Simulation summary

Calculations on orthorhombic TiNbO4 (Pmma, no. 51) with DFT-PBEsol yield a D(E) averaged from about 0.4 eV below to about 0.4 eV above E_F of 0.596 states/eV per atom. Calculations on the neutral H interstitial in orthorhombic Ba4Ti2PtO10 (Cmce, no. 64) (relative to the pure elements, supercell of 34 atoms) with DFT-PBE (remark: doubtful: it includes the strain energy of another functional's geometry) yield an E_form of 0.68 eV. With PET-OMat-S (machine-learned potential), we obtain for monoclinic Co2Au2In3Al3 (Pm, no. 6) an E_f of -0.19 eV atom⁻¹. Calculations on a neutral Sb vacancy in Ga2Al2P3Sb (R3m) (32-atom cell, from the pure elements) with DFT-PBE (remark: doubtful) yield an E_form of 2.13 eV. With DFT (LDA), we obtain for the rhombohedral HgZnSeTe(11-20) surface (R3m, no. 160) (d_slab = 4.3 Å) an electron affinity of 4.14 eV. With DFT-PBE, we obtain for the (0001) surface of Mg3Au (P63/mmc) (17.0 Å film) a work function of 3.30 eV. Calculations on a (110) thin film of zinc(II) selenide (approximately 10 Å thick) with HSE06@PBE yield a calculated minimum direct band gap of 2.848 eV. Calculations on rhombohedral GeBiSbTe4 (R3m, no. 160) with vdW-DF (remark: doubtful: the gap is so narrow that the bands may be inverted) yield an electron effective mass of 0.19 m_0. Calculations on Cs2KGaCl6 (F-43m) with DFT-PBEsol yield a crystal density of 2.915 g/cm³, a mean nearest-neighbour distance of 2.754 angstrom, a cell parameter a of 11.02 angstrom, a mean bond length at the Cs site for 6-fold coordination of 3.529 angstrom and a mean bond length at the K site for 6-fold coordination of 3.915 angstrom. With DFT-HSE06, we obtain for tetragonal Sc3InN4 (I4/mmm, no. 139) a calculated largest energy gap near the Fermi level of 1.600 eV and a calculated occupied-unoccupied gap of 1.600 eV. Calculations on the (010) surface of Hg3O2Cl2 (P21/c) (10.6 Å film) with PBE+D3 (remark: doubtful: it includes the strain energy of another functional's geometry) yield a surface energy of 0.39 J m-2. With HSE06@PBE, we obtain for neutral antisite Se on the S sublattice in rhombohedral SnZnSSe (R3m, no. 160) (28-atom simulation cell) a calculated largest energy gap near the Fermi level of 1.261 eV and a calculated occupied-unoccupied gap of 1.261 eV. With DFT (LDA), we obtain for rhombohedral MgCdTe2 (R3m, no. 160) a calculated minimum direct band gap of 1.059 eV. With PBE+D3(BJ), we obtain for P replacing Se in trigonal PtSeTe (P3m1, no. 156) (doped with 25% phosphorus) a cell parameter a of 3.896 angstrom, a c lattice constant of 4.842 angstrom, a mean dopant-site bond length (CN = 3) of 2.454 angstrom and a relative change in volume per atom of -2.616 %. With DFT-PBE, we obtain for the monoclinic Au3In2Bi(010) surface (C2/m, no. 12) (d_slab = 5.4 Å) a surface energy of 0.29 J m-2. With DFT-PBEsol, we obtain for InGaS3 (R3c) a cell parameter a of 6.362 angstrom, a c lattice constant of 17.03 angstrom, a crystal density of 4.685 g/cm³, a mean nearest-neighbour distance of 2.432 angstrom and a shortest interatomic distance d_min of 2.405 angstrom.